r2SCAN with semicore states predicts that a Ga atom (bonded to 6 O at 1.91 to 2.25 Å) in amorphous Ga2O3 (defect-free, quenched sample 2) (remark: such values missed their lab check; a learned potential made the glass) has a ⁷¹Ga quadrupole coupling constant (C_Q) of 18.3 MHz.

RPBE on rescaled rev-vdW-DF2 geometries gives Cu in place of one Rh atom 4.3 Å below the Al/Rh-terminated RhAl(110) surface (remark: the same calculation in rev-vdW-DF2 missed its lab check on pure metals) an E_f(Cu_Rh) with respect to solid Cu and Rh of 1.95 eV.